Calculated properties

- Ir₂Pt [Cmcm], Zn(Pt), substitution level 1/12: HSE06 hybrid DFT substitution energy E_sub -0.86 eV
- ScCu2Si [Cmcm], Sn substituting for Si, 1 in 8: DFT (PBEsol) substitution energy E_sub 0.89 eV
- VNi₂Zn [P4/mmm], Cd(Zn), substitution level 1/8: OFR2 (remark: doubtful: it includes the strain energy of another functional's geometry) substitution energy E_sub 1.09 eV
- L12 TiPd₃, Ag(Pd), substitution level 1/24: r2SCAN meta-GGA substitution energy E_sub 1.41 eV
- SiSn [P1], Sb substituting for Sn (next to 2 Si and 2 Sn), 1 in 16: DFT (PBEsol) substitution energy E_sub 0.37 eV
- A15 Mo₃Ge [Pm-3n], Fe(Ge), substitution level 1/8: r2SCAN meta-GGA (remark: doubtful) substitution energy E_sub 0.87 eV
- Ca₈PtIn₂ [P-1], Ag(In), substitution level 1/6: PET-OMat-S (machine-learned potential) substitution energy E_sub 0.66 eV
- RbAg₃Se₂ [P-3m1], Br(Se), substitution level 1/12: HSE06 hybrid DFT substitution energy E_sub 0.99 eV
- Ti2Mo6CN3 [C2], P substituting for N (next to 6 Mo), 1 in 9: r2SCAN meta-GGA substitution energy E_sub 2.70 eV
- Ta₅Nb₂MoC₈ [C2/m], Bi(Ta) (site 1 of 4), substitution level 1/10: r2SCAN+D3(BJ) substitution energy E_sub 7.93 eV
- Cs₂Ni₃S₄ [P6₃/mmc], Li(Ni), substitution level 1/12: HSE06 hybrid DFT (remark: doubtful: it includes the strain energy of another functional's geometry) substitution energy E_sub 0.71 eV
- stannite Cu₂HgSnS₄, Ge(Sn), substitution level 1/4: MACE-MPA-0 (machine-learned potential) substitution energy E_sub 0.12 eV
- Mg2Si [Pnma], Cu substituting for Mg (12-fold site), 1 in 16: rev-vdW-DF2 (remark: doubtful: it includes the strain energy of another functional's geometry) substitution energy E_sub 0.17 eV
- InAl3Te4 [P63mc], As substituting for Te (site 1 of 4), 1 in 24: r2SCAN+D4 (remark: doubtful: it includes the strain energy of another functional's geometry) substitution energy E_sub 0.88 eV
- wurtzite-derived zinc silicon nitride, Fe(Si), substitution level 1/8: r2SCAN meta-GGA substitution energy E_sub 4.83 eV
- SrPtCu₄ [P-6m2], Ni(Cu) (6-fold site), substitution level 1/24: DFT-LDA (remark: doubtful: it includes the strain energy of another functional's geometry) substitution energy E_sub 0.21 eV